compound & case & theory & remark & result \\
\hline
a-HfO$_{2}$ slab with 6.7 surface OH per nm² & reaction C3H9OSi* + H* → C3H10OSi at a full inhibitor layer of methoxytrimethylsilane (bound by SiMe3(OMe) + H* → SiC3H9* + CH4O; 2.5 per nm²), 1.19 nm² supercell & transition-state theory on rev-vdW-DF2//r²SCAN+rVV10 & r2SCAN+rVV10 missed its lab check on layers' densities and losses; one patch of a glass that a learned potential made & Arrhenius E$_{a}$ of the forward reaction at 250 °C 0.64 eV; log10 of the forward reaction rate constant in s⁻¹, T = 250 °C 6.3; E$_{A}$ (Arrhenius) for volatile product desorption at 250 °C 1.22 eV; log10 of the rate coefficient for desorption of the gaseous product in s⁻¹ at 250 °C 6.7 \\
a-Al$_{2}$O$_{3}$ slab with 7.2 surface OH per nm² & reaction C2H6ClOSi* + H* → C2H7ClOSi at a full inhibitor layer of dichlorodimethylsilane (bound by SiMe2Cl2 + H* → SiC2H6Cl* + HCl; 3.6 per nm²), 1.11 nm² supercell & transition-state theory on optB88-vdW//r²SCAN+rVV10 & r2SCAN+rVV10 missed its lab check on layers' densities and losses; one patch of a glass that a learned potential made; the slab has a lower form & Arrhenius E$_{a}$ of the forward reaction at 250 °C 0.52 eV; log10 of the forward reaction rate constant in s⁻¹, T = 250 °C 7.8; log10 of the rate constant of the reverse reaction in s⁻¹ at 250 °C 12.1; E$_{A}$ (Arrhenius) for volatile product desorption at 250 °C 0.78 eV; log10 of the rate coefficient for desorption of the gaseous product in s⁻¹ at 250 °C 11.2 \\
a-SiO$_{2}$ slab with 4.1 surface OH per nm² & reaction C4H10O3P* + H* → BuPO3H2 at a full inhibitor layer of butylphosphonic acid (bound by BuPO3H2 + OH* → PC4H10O3* + H2O; 3.4 per nm²), 1.45 nm² supercell & transition-state theory on r²SCAN+rVV10 & this method missed its lab check on layers' densities and losses; one patch of a glass that a learned potential made; the slab has a lower form & Arrhenius E$_{a}$ of the forward reaction at 250 °C 2.31 eV; forward log10 A (A in s⁻¹, 250 °C) 13.7; log10 of the forward reaction rate constant in s⁻¹, T = 250 °C -8.5 \\
clean molybdenum (110) surface & reaction C4H10N* → C4H9N + H* at a full inhibitor layer of butylamine (bound by BuNH2 → C4H10N* + ½ H2; 5.9 per nm²), 1.54 nm² supercell & transition-state theory on r²SCAN+rVV10 & this method missed its lab check on layers' densities and losses; a lower path may exist & Arrhenius E$_{a}$ of the forward reaction at 250 °C 0.80 eV; forward log10 A (A in s⁻¹, 250 °C) 13.3; log10 of the forward reaction rate constant in s⁻¹, T = 250 °C 5.6; log10 of the rate constant of the reverse reaction in s⁻¹ at 250 °C 1.4 \\
clean copper (111) surface & reaction 2 C6H5S* → (C6H5S)2 at a full inhibitor layer of benzenethiol (bound by PhSH → C6H5S* + ½ H2; 5.4 per nm²), 1.48 nm² supercell & transition-state theory on rev-vdW-DF2//r²SCAN+rVV10 & r2SCAN+rVV10 missed its lab check on layers' densities and losses; from a constrained structure, not a true saddle; with estimated vibrations & Arrhenius E$_{a}$ of the forward reaction at 250 °C 1.64 eV; log10 of the forward reaction rate constant in s⁻¹, T = 250 °C -2.4 \\
amorphous Si3N4 with 4.3 NH2 and 4.3 NH per nm² & reaction C4H11N* → C4H8 + H2N* + H* at a full inhibitor layer of butylamine (bound by BuNH2 → C4H11N*; 1.7 per nm²), 1.16 nm² cell & transition-state theory on r²SCAN+rVV10 & this method missed its lab check on layers' densities and losses; its edge-sharing tetrahedra may be unusually reactive; one patch of a glass that a learned potential made; other bonds change too; the initial surface has a lower form; the slab has a lower form & Arrhenius E$_{a}$ of the forward reaction at 250 °C 1.14 eV; forward log10 A (A in s⁻¹, 250 °C) 12.8; log10 of the forward reaction rate constant in s⁻¹, T = 250 °C 1.8 \\
clean ruthenium (0001) surface & reaction C4H9S* → C4H9* + S* at a full inhibitor layer of butanethiol (bound by BuSH → C4H9S* + ½ H2; 5.7 per nm²), 1.57 nm² supercell & transition-state theory on r²SCAN+rVV10 & this method missed its lab check on layers' densities and losses & Arrhenius E$_{a}$ of the forward reaction at 250 °C 0.70 eV; forward log10 A (A in s⁻¹, 250 °C) 13.1; log10 of the forward reaction rate constant in s⁻¹, T = 250 °C 6.3; log10 of forward reaction events per site per second at 250 °C, disregarding the reverse reaction 6.3 \\
clean TiN(100) & reaction C2H3O2* → CH3* + CO2 at a full inhibitor layer of acetic acid (bound by AcOH → C2H3O2* + ½ H2; 5.6 per nm²), 1.78 nm² supercell & transition-state theory on optB88-vdW//r²SCAN+rVV10 & r2SCAN+rVV10 missed its lab check on layers' densities and losses; a higher saddle may lie on the way; with estimated vibrations & Arrhenius E$_{a}$ of the forward reaction at 250 °C 2.48 eV; log10 of the forward reaction rate constant in s⁻¹, T = 250 °C -10.6; log10 of the rate constant of the reverse reaction in s⁻¹ at 250 °C 9.4 \\